Calculated properties

| Crystal | Space group | Case | Functional | Remark | Result |
|---|---|---|---|---|---|
| α-Al2O3 | R-3c | fluorine-for-oxygen substitution paired with a nitrogen-for-oxygen substitution, charge +1, spin 1/2, about C1 symmetry, nucleus: O with 4 Al at 1.85 to 2.03 Å, 2.72 Å from the atom with the most spin | PBEsol on HSE06 geometries | - | ¹⁷O A_iso -10.0 MHz; axial component of the ¹⁷O hyperfine tensor, (A∥ − A_iso)/2 -8.44 MHz; nuclear quadrupole coupling constant of ¹⁷O 2.20 MHz; spin density integrated over the atom's Voronoi cell 0.051 electrons |
| gaseous SiMe2(OEt)2 | - | name: diethoxydimethylsilane | binary-encounter-Bethe (BEB) theory on Hartree-Fock orbitals with an ωB97M-V threshold | this method missed its lab check | σ_max (total electron-impact ionization) 21.8 Å² |
| bond scission of adsorbed CH3C(CH3)NCCH3 that gives CH3C(CH3)N* and CH3C* on the Al-terminated (10-11) surface of Ni2Al3 | - | - | r2SCAN+rVV10//rev-vdW-DF2 | not checked against measurements | ΔEr (each adsorbed species calculated separately) -1.76 eV |
| Rh(100) slab, initially bare, with H surface coverage of 13.9 atoms per square nanometre | - | surface unit cell of 1.15 nm² | rev-vdW-DF2//r2SCAN+rVV10 | r2SCAN+rVV10 missed its lab check on level shifts; r2SCAN+rVV10's magnetism here may be an artefact | φ 5.85 eV; ΔWF vs. unmodified surface 0.47 eV |
| monoclinic ZrO2 | P21/c | manganese-for-zirconium substitution, charge +1, spin 2, about C1 symmetry, nucleus: Zr with 7 O at 2.04 to 2.28 Å, 3.14 Å from the atom with the most spin | PBEsol on HSE06 geometries | hardly checked against measurements for such a metal; the isotropic part lacks core polarization | axial hyperfine parameter b of ⁹¹Zr (defined by A∥ = a + 2b) -0.59 MHz |
| ScF3(100) at its fivefold site | - | reaction Sc(OH)3* → Sc vacancy + Sc(OH)3(g) at a top Sc atom (originally bonded to 5 F), 1.62 nm² cell | HSE06-D3(BJ)//r2SCAN+rVV10 | not checked against measurements; includes a rearrangement of the surface; the vacancy's form may be peculiar to r2SCAN+rVV10 | E_des(etch product) 6.05 eV |
| AlN(10-10) with all Al on-top sites singly occupied by OH and all N on-top sites by H | - | band of the bend of NH bonded to three Al (the lower in wavenumber of 2 such; one mode per cell) at the reacting site after the step O-H* + HfCl4 → O-HfCl3* + HCl, 0.9 nm² supercell | DFT (PBEsol) | not checked against measurements; the product may have lower forms; rough, from few k-points | in-plane infrared intensity Ix + Iy per cell 460 km/mol |
| reactant complex (RC) of the protolysis Sn(CH3)F3(g) + HF(g) → SnF4(g) + CH4(g) | - | singlet spin state | ωB97X-D3(BJ) | - | H-C internuclear distance for the bond formed in going from reactants to products 3.47 Å; H-C Mayer bond order (bond formed by the reaction) 0.00 |
| aq. H2O2 oxidation of Si(OH)3-Ge(SiH3)3 (Si-Ge bond, SiGe cluster model) | - | reactants plus 3 explicit H2O, etchant conc. 1 M, multistep oxidative route | ωB97M-V/SMD//B3LYP-D4 | this method missed its lab check | electronic energy change on forming the reactant complex from the isolated reactants -48.6 kJ/mol; TS1 electronic energy relative to infinitely separated reactants (Si-O bond forming, H transferring) 8.8 kJ/mol; electronic energy change on forming the intermediate adduct from the isolated reactants 2.0 kJ/mol; electronic energy of the second transition state relative to the separated reactants (Ge-O forms, Si-Ge breaks, O-O breaks and 2 H transfers) 22.5 kJ/mol; electronic energy ΔE of the product complex referenced to the free reactants -501.3 kJ/mol |
| amorphous oxide of In and Zn in the atomic ratio 1:3 | - | Zn atom (bonded to 4 O; 2.59 Å from the defect) at interstitial H (charge -1; as a hydroxyl; nearest metals In at 2.5 Å, Zn at 2.5 Å, Zn at 2.6 Å, Zn at 2.6 Å and Zn at 2.7 Å) | DFT (r2SCAN) | not checked against measurements; a learned potential made the glass; it may ionize in a larger cell; metals trap two of the electrons, and in HSE06 such forms are almost never as stable as charge +1; includes a lasting rearrangement of the glass; without the cell's charged background, about 0.2 eV higher per unit of positive charge; with the core hole its sign may differ | Zn 1s binding energy shift in the initial-state approximation, relative to the Zn mean in the pristine film 0.38 eV; initial-state contribution to the Zn 1s binding energy shift, referenced to the same atom with no defect present -0.07 eV |
| rhombohedral AlLaO3 | R-3c | nitrogen-for-oxygen substitution paired with a nitrogen-for-oxygen substitution, most stable geometry for each charge state | hybrid DFT (HSE06) | rough, as the host's stress is far from linear; not checked against measurements | V_rel (q = +3, EF = VBM) 15.0 Å³; relaxation volume for q = +3, EF at the CBM 10.7 Å³ |
| adsorbate-free W(110) | - | N atom (in NH2; bonded to 2 H, and to 2 W of the surface; one of 2 alike) of the adsorbed product of the step N2H4 → NH2* + NH2* (N2H4 dissociates at its N-N bond), surface concentration Γ = 0.88 nm⁻² | r2SCAN on r2SCAN+rVV10 geometries | the product may have lower forms | N Bader charge (ground state) -1.37 e; Bader atomic charge q(N) in the core-hole final state, hole charge counted -1.35 e; change in adsorbate Bader electron population from the ground state to the core-hole state (overestimates electron transfer) 0.53 |
| Br/InP(110) with 4.1 Br atoms nm⁻² adsorbed on the originally clean surface | - | surface unit cell of 1.47 nm² | rev-vdW-DF2//r2SCAN+rVV10 | a rebuilt layer, which a real surface needn't reach; r2SCAN+rVV10 missed its lab check on level shifts | ΔE_vac vs. the unmodified surface (referenced to the potential deep in the slab) 0.97 eV |
| gas-phase dissociative ionization e⁻ + CoCp(CO)(SMe2) → CoCp(CO)⁺ + Me2S + 2 e⁻ | - | - | ωB97M-V//ωB97X-D3(BJ) | not checked against measurements; the double hybrid and the other functionals disagree; a ground state's spin is unsure | thermodynamic threshold energy at 0 K 7.78 eV |
| (Mg, Ti)-codoped w-GaN with Mg on 16.7% and Ti on 16.7% of cation sites | - | Ga32Mg8Ti8N48 SQS (one configuration), (0001) film strained biaxially by +2%, homogeneous +P to -P or reverse switching through the layered hexagonal structure | DFT-LDA | not checked against measurements | ferroelectric switching energy barrier 254.7 meV per formula unit; energy of the polarization-reversed state with respect to the starting state, for a fixed dopant arrangement 0.6 meV per formula unit; Ps = ΔP/2 along the c axis 120.5 μC cm⁻² |
| t-phase HfO2 (P42/nmc) with 6.25% Na (cation-site basis) and 4.69% compensating O vacancies (O-site basis) | - | σ = 0, single SQS configuration, Hf30Na2O61 | DFT (r2SCAN) | the same calculation in r2SCAN+rVV10 missed its lab check; the tetragonal cell is distorted, and is tetragonal only on average | energy difference from the polar Pca2_1 phase, E − E(Pca2_1) -40.0 meV per formula unit |